Computed values

At the BLYP level, neutral antisite Cr on the As sublattice in As1 Cr3 in Pm-3n (32-atom cell) shows a near-Fermi-level density of states (DOS, window half-width ≈ 0.4 eV) of 0.919 states/eV per atom.